Calculated properties

RuIrNiCu (Pmm2, No. 25), (110) surface, 8.7 Å thick by LDA → electron work function 5.41 eV